Computed values

α-cristobalite SiO2(101) with 4.9 Q³ silanols/nm², C atom (bonded to H, 2 C and Sc; C-C 1.42 Å, C-Sc 2.46 Å; one of 8 alike) of intact adsorbed Sc(MeCp)3, coverage 0.61 per nm² by r²SCAN ΔSCF on r²SCAN+rVV10 geometries (remark: its lab check passed, but had no case like this; partly dissociated, with a bond stretched by over 18%) => E_B(C 1s) (adsorbate-free surface E_vac = 0, calibrated to one experimental line) 289.15 eV
(0001) face of wurtzite-structure ZnO after hydroxylation, carrying 5.6 OH bridges per nm², C atom (in CH3O; bonded to 3 H and O) of the adsorbed product of the step OH* + MeOH → OMe* + H2O, coverage 0.92 per nm² by HSE06 ΔSCF on r²SCAN+rVV10 geometries (remark: the slab has an unscreened polarization field; the slab's own field lowers the top's lines by roughly 0.2 eV against the substrate's; the product may have lower forms) => E_B(C 1s) (adsorbate-free surface E_vac = 0, calibrated to one experimental line) 289.90 eV
hydroxylated m-HfO2(-111) surface with terminal OH, bridging OH and H2O coverages of 2.3, 2.3 and 2.3 nm⁻², C atom (in C4H12NSi; bonded to 2 H, N and C; C-N 1.48 Å, C-C 1.52 Å) of the adsorbed product of the step O-H* + SiH2(NEt2)2 → O-SiH2(NEt2)* + HNEt2, coverage 0.76 per nm² by r²SCAN ΔSCF on r²SCAN+rVV10 geometries (remark: its lab check passed, but had no case like this; the product may have lower forms) => E_B(C 1s) (adsorbate-free surface E_vac = 0, calibrated to one experimental line) 290.74 eV
bare (1-102) surface of α-Al2O3, C atom (bonded to O and 2 C; one of 2 alike) of intact adsorbed acetylacetone (enol), coverage 0.82 per nm² by PBEsol ΔSCF on r²SCAN+rVV10 geometries (remark: at best metastable, as a reacted form is lower; less sure, as electrons probably drifted into a level that the hole pulls down) => E_B(C 1s) (adsorbate-free surface E_vac = 0, calibrated to one experimental line) 293.09 eV